* CoGaHfRh (space group F-43m): r2SCAN average DOS within approximately ±0.2 eV of the Fermi level 0.281 states/eV per atom, mean carrier speed at the Fermi energy 5.019 10⁵ m/s, spin polarization near the Fermi level 90.23 %, largest single-site spin moment (m_max) 1.184 μ_B
* NbPt2S4Te2 (space group C2/m), in the VPt2S4Te2 lattice: HSE06+D3(BJ) average DOS within approximately ±0.2 eV of the Fermi level 0.197 states/eV per atom